Calculated properties

We ran PBE+D3(BJ) on the (1 1 0) face of KNaSe in F-43m (5.2 Å thick layer) and found that its ionization energy is 3.33 eV. We ran DFT (PBE) on the (11-20) face of InGaAsSb in P3m1 (8.7 Å thick layer) and found that its ionization energy is 4.86 eV.